| Formula | Symmetry | Theory | Result |
|---|---|---|---|
| Ca1 F6 U1 | #225 | r²SCAN+U shifted to the HSE06 gap | onset of direct absorption at 10 per μm 6.93 eV; direct absorption at 589 nm 0.00 per μm; efficiency of an ideal solar cell 0.5 μm thick by direct absorption 0.0 % |
| Cs2 F6 Rh1 Tl1 | #225 | r²SCAN shifted to the HSE06 gap | onset of direct absorption at 10 per μm 5.60 eV; direct absorption at 589 nm 0.00 per μm; efficiency of an ideal solar cell 0.5 μm thick by direct absorption 0.0 % |
| Na3AlP3O9N | P213 | r²SCAN shifted to the HSE06 gap | onset of direct absorption at 10 per μm 8.84 eV; direct absorption at 589 nm 0.00 per μm; efficiency of an ideal solar cell 0.5 μm thick by direct absorption 0.0 % |
| CaO | Pm-3m | r²SCAN shifted to the HSE06 gap | onset of direct absorption at 10 per μm 5.08 eV; direct absorption at 589 nm 0.00 per μm; efficiency of an ideal solar cell 0.5 μm thick by direct absorption 0.0 % |
| F12 Li3 Mg4 Na1 | #204 | r²SCAN shifted to the HSE06 gap | onset of direct absorption at 10 per μm 10.11 eV; direct absorption at 589 nm 0.00 per μm; efficiency of an ideal solar cell 0.5 μm thick by direct absorption 0.0 % |
| N11 P6 Rb3 | #213 | r²SCAN shifted to the HSE06 gap | onset of direct absorption at 10 per μm 6.61 eV; direct absorption at 589 nm 0.00 per μm; efficiency of an ideal solar cell 0.5 μm thick by direct absorption 0.0 % |
| C2 N3 S3 | #14 | r²SCAN+rVV10 shifted to the HSE06 gap | onset of direct absorption at 10 per μm 1.69 eV; efficiency of an ideal solar cell 0.5 μm thick by direct absorption 23.3 % |
| Ag1 C2 Cs2 O6 | #12 | r²SCAN shifted to the HSE06 gap | onset of direct absorption at 10 per μm 1.82 eV; efficiency of an ideal solar cell 0.5 μm thick by direct absorption 25.4 % |